When the Li_i-Mn_Ga associate in wurtzite gallium mononitride (charge +1, spin 2, about C1 symmetry, nucleus: Ga with 4 N at 1.93 to 1.99 Å, 3.06 Å from the atom with the most spin) is calculated with hybrid DFT (HSE06) (remark: the isotropic part lacks core polarization), the A_iso(⁶⁹Ga) is 15.2 MHz and the dipolar hyperfine coupling T(⁶⁹Ga) (A∥ = A_iso + 2T) is 1.06 MHz. When near-interfacial V_O in an amorphous La2O3/HfO2 bilayer, both layers amorphous (0.5 Å into the amorphous HfO2 from interface 1, at a site bonded to 2 Hf + 2 La) is calculated with hybrid DFT (HSE06) (remark: one site in one model; this method missed its lab check; includes rebonding), the E − EV of amorphous La2O3 for the vertical +1 → 0 transition is 4.60 eV, the E_rel (q: +1 → 0, after the vertical transition) is 0.98 eV, the E − EV of amorphous La2O3 for the vertical 0 → +1 transition is 2.51 eV, the E_rel (q: 0 → +1, after the vertical transition) is 1.11 eV and the ΔQ (+1/0) is 8.1 amu^½ Å.